Computed values

Formula & Space group & Case & Functional & Remark & Result \\
\hline
NiCaSb$_{2}$ & P4/nmm, #129 & (1 0 0) slab, 6.5 Å slab & SevenNet-0 (machine-learned potential) & - & surface energy γ 0.48 J/m^2 \\
ZnRu$_{6}$Si$_{5}$ & C2/m, #12 & point defect Pb$_\text{Si}$ (site 1 of 3), substitution level 1/10 & HSE03 & - & electronic DOS in a window of about ±0.4 eV centered on the Fermi energy 0.201 states/eV per atom \\
MgCa$_{2}$Ba & P4mm, #99 & - & PBEsol & - & cell volume per atom 39.9 Å³/atom \\
MnSc$_{2}$C$_{2}$ & C2/m, #12 & (0 0 1) slab, 10.8 Å slab & MACE-MPA-0 (machine-learned potential) & - & surface energy γ 2.09 J/m^2 \\
MgAg3 & - & (0001) film, about 7 Å thick, with Zn for the outermost Ag & HSE06 & doubtful & electronic DOS in a window of about ±0.2 eV centered on the Fermi energy 0.381 states/eV per atom \\
beta-Nb$_{2}$C & P-31m, #162 & point defect B$_\text{C}$ (site 2 of 2), substitution level 1/9 & r2SCAN+SOC & - & energy of substitution 0.97 eV \\
Ga$_{3}$InN$_{2}$As$_{2}$ & R3m, #160 & - & r2SCAN & - & ΔH$_{f}$ -0.04 eV/atom \\
UAs & Pm-3m & (110) surface, 14.6 Å film & HSEsol & doubtful: the result may have an error that comes from the set-up or the analysis & maximum spin magnetic moment on a single atom 2.486 Bohr magnetons \\
SrIrSi & P4/nmm & (100) surface, 6.1 Å film & PBEsol & - & calculated band gap 0.00 eV \\
Ir$_{2}$HfY & P4/mmm, #123 & - & PBEsol & - & calculated band gap 0.00 eV \\
ZnTlLiSe$_{2}$ & C2/m, #12 & (0 1 0) slab, 4.1 Å slab & HSE06 & - & CBM depth below vacuum 2.30 eV \\
AlIn$_{5}$P$_{5}$As & Pm, #6 & neutral point defect V$_\text{In}$ (site 1 of 5), relative to the pure elements, supercell of 24 atoms & r2SCAN & - & defect formation enthalpy ΔH$_{f}$ 3.79 eV \\
SnLiRbBr$_{5}$Cl & P1, #1 & - & WC & doubtful: it includes the strain energy of another functional's geometry & formation energy referenced to the P312 phases of RbLiSnCl$_{6}$ and RbLiSnBr$_{6}$ 0.005 meV/atom \\
AlTiN$_{2}$ & R-3m, #166 & (11-20) slab, 4.3 Å slab & PBEsol & - & surface energy γ 3.23 J/m^2 \\
CoTiGe & P31m, #157 & - & PBEsol+DMFT & - & highest long-lived on-site d-electron moment in the paramagnetic (PM) phase 0.313 Bohr magnetons; largest instantaneous d-shell magnetic moment 1.615 Bohr magnetons \\
PbZrO3 & Pbam & Sb substituting for Pb (8-fold site), 1 in 8 & r2SCAN-L & doubtful: it includes the strain energy of another functional's geometry & energy of substitution 2.15 eV \\